DFT results

1. ZrTiSe4, freestanding sheet: GGA-PBE (remark: doubtful: it includes the strain energy of another functional's geometry) alloy formation energy referenced to the corresponding TiSe2 and ZrSe2 sheets 19.52 meV atom⁻¹